Computed values

monoclinic PtZrS4 in C2/m, +1.6% [001] uniaxial strain | SCAN | computed band gap: 0.7 eV
trigonal Sr3GeS in P3m1, (0001) in-plane biaxial strain of +3% | PBEsol (remark: doubtful: the gap is so narrow that the bands may be crossed or inverted) | computed band gap: 0.1 eV